gaseous PHCl, name: chlorohydridophosphorus by binary-encounter-Bethe (BEB) theory on Hartree-Fock orbitals with an ωB97M-V threshold (remark: not checked against measurements) → total electron-impact ionization cross section at 10 eV 0.101 Å², total electron-impact ionization cross section at 12 eV 0.423 Å², total electron-impact ionization cross section at 15 eV 1.30 Å², total electron-impact ionization cross section at 20 eV 3.10 Å², total electron-impact ionization cross section at 30 eV 5.37 Å², total electron-impact ionization cross section at 50 eV 6.96 Å²
gaseous SnH(NH2)3, name: triamidohydridotin by binary-encounter-Bethe (BEB) theory on Hartree-Fock orbitals with an ωB97M-V threshold (remark: not checked against measurements) → total electron-impact ionization cross section at 10 eV 0.114 Å², total electron-impact ionization cross section at 12 eV 0.576 Å², total electron-impact ionization cross section at 15 eV 1.83 Å², total electron-impact ionization cross section at 20 eV 4.31 Å², total electron-impact ionization cross section at 30 eV 7.98 Å², total electron-impact ionization cross section at 50 eV 11.0 Å²
gaseous GaMe2(tBu), name: (tert-butyl)dimethylgallium by binary-encounter-Bethe (BEB) theory on Hartree-Fock orbitals with an ωB97M-V threshold (remark: not checked against measurements) → total electron-impact ionization cross section at 10 eV 0.284 Å², total electron-impact ionization cross section at 12 eV 0.838 Å², total electron-impact ionization cross section at 15 eV 2.35 Å², total electron-impact ionization cross section at 20 eV 6.86 Å², total electron-impact ionization cross section at 30 eV 13.3 Å², total electron-impact ionization cross section at 50 eV 18.7 Å²